Simulation summary

compound  space group  system  theory  remark  result
Nb-Mo-Co compound Nb2MoCo  P4/mmm, no. 123  (110) surface plane, 8.9 Å thin film  SCAN+rVV10  doubtful: it includes the strain energy of another functional's geometry  surface energy 2.85 J/m2
Cs2AgPbCl6 (cesium silver lead chloride)  I4/m, no. 87  neutral missing Pb atom (VPb), 40-atom simulation cell, with respect to the elemental phases  HSE06 hybrid DFT  doubtful: it includes the strain energy of another functional's geometry  formation energy 3.85 eV
Hg2NiTeO6  R-3, no. 148  neutral Te-on-Hg antisite (TeHg), calculated in a cell of 40 atoms  HSE06 hybrid DFT  not the ground state  calculated gap between filled and empty levels 1.153 eV; net spin moment of the cell 8 μB; largest spin moment on one atom 1.759 μB
ZrTe2  Cmc21  -  r2SCAN meta-GGA  doubtful  density of states within about 0.4 eV of the Fermi level 0.255 states/eV per atom
Ca2Pd6Ga  C2/m  Zn substituting for Pd (11-fold site), 1 in 24  r2SCAN+SOC  doubtful: it includes the strain energy of another functional's geometry  substitution energy -0.17 eV
Nb-W-Ru-Cu compound Nb4W2RuCu  R-3m, no. 166  Ta-on-W substitution (TaW), 1 out of 8  HISS  -  density of states within about 0.4 eV of the Fermi level 0.386 states/eV per atom
TiV2C  Cmcm  -  DFT (PBEsol)  -  density of states within about 0.2 eV of the Fermi level 0.732 states/eV per atom
Pd-Pt-Zn-Cd compound Pd3PtZnCd  I4/mmm, no. 139  -  HSE06 hybrid DFT  -  density of states within about 0.4 eV of the Fermi level 0.405 states/eV per atom